Computed values

## monoclinic NbVO5 in Cm
r2SCAN+D4 results
average volume per atom: 13 Å³ per atom

## trigonal Li2LaIrH8 in P-3
r2SCAN results
calculated density: 5.21 g/cc
energy relative to competing phases: 7 meV atom⁻¹
cohesion energy: 3.32 eV atom⁻¹

## InP with 2×10¹⁴ cm⁻³ Ca at +0.6% strain
VASP (r2SCAN) results
binding energy (BE): 28.9 meV
root-mean-square radius: 3.38 nm
freeze-out temp.: 48.3 K

## hexagonal Nb5CuSn3 in P6_3/mcm, interstitial O atom (O(i))
BEEF-vdW results
binding energy of an extra oxygen atom to the host lattice: 1.44 eV
V(host + one O atom) − V(host): 12.0 Å³
Δμ_tot of the cell upon incorporation of a single O atom: 0.00 Bohr magnetons